Calculated properties

amorphous SiO2 with 4.1 OH per nm², reaction [CH3O3S]* + HfCl4 → Cl* + [CH3O3S]HfCl3 at a full inhibitor layer of methanesulfonic acid (bound by MeSO3H + OH* → CH3SO3* + H2O; 3.4 per nm²), 1.45 nm² cell, gas at 10 Pa by transition-state theory on HSE06-D3(BJ)//r²SCAN+rVV10 (remark: not checked against measurements; one patch of a glass that a learned potential made; the slab has a lower form; with estimated vibrations) => Arrhenius activation energy of the reaction from the adsorbed state at 250 °C 1.35 eV, log10 k_fwd (k_fwd in s⁻¹, adsorbed reactant) at 250 °C 0.1, lg(k_rev/s⁻¹), T = 250 °C 4.4, EA (Arrhenius) for volatile product desorption at 250 °C 1.38 eV, log10[k_des(product) (s⁻¹)] at 250 °C 7.0, log10 of the reaction probability at 250 °C -5.6